Simulation summary

RuPt (P4/nmm), neutral Pt vacancy, 36-atom cell by r²SCAN+SOC => density of states within about 0.4 eV of the Fermi level 0.945 states/eV per atom
L12 VCo₃, Zr_V center, 1/8 substitution by BEEF-vdW => density of states within about 0.4 eV of the Fermi level 1.152 states/eV per atom
PtAgCu₂ (P4/mmm), Ni_Ag center, 1/8 substitution by r2SCAN => density of states within about 0.4 eV of the Fermi level 0.440 states/eV per atom
MgY₂ScC (P4/mmm) by HSE06 => density of states within about 0.4 eV of the Fermi level 0.655 states/eV per atom
Sc₄InN₃ (P6₃/mmc), Ta_Sc center (3-fold site), 1/24 substitution by r2SCAN => density of states within about 0.4 eV of the Fermi level 0.248 states/eV per atom
Ni₂ZrGe₂ (I4/mmm) by HSE12s => density of states within about 0.4 eV of the Fermi level 0.381 states/eV per atom
Zr2PtGe2 (P4/mbm), neutral Pt vacancy, 30-atom cell by PBEsol (remark: doubtful: the average over energy may be far from the value at the Fermi level itself, and can even change the other way) => density of states within about 0.4 eV of the Fermi level 0.527 states/eV per atom
ZrPt₂Se₄Te₂ (P3m1), V_Zr⁰ center, 36-atom simulation cell by rVV10 => density of states within about 0.4 eV of the Fermi level 0.315 states/eV per atom
Hf₅TiN₆ (P2/m), V_Hf⁰ center (site 3 of 3), 24-atom simulation cell by mBEEF => density of states within about 0.4 eV of the Fermi level 0.288 states/eV per atom
Sc₄TiAl₃ (P4/mmm), Hf_Sc center, 1/16 substitution by HSE06 => density of states within about 0.4 eV of the Fermi level 0.347 states/eV per atom, spin polarisation near the Fermi level -8.08 %, net spin moment of the cell 14.29 μB, largest spin moment on one atom 2.017 μB
CaPt₄Ag (F4̄3m) by r2SCAN => density of states within about 0.4 eV of the Fermi level 0.506 states/eV per atom
zirconium monosulfide (ZrS) (P4/nmm), Au_Zr center, 1/16 substitution by HSE06 (remark: doubtful: the cell isn't fully relaxed) => density of states within about 0.4 eV of the Fermi level 0.438 states/eV per atom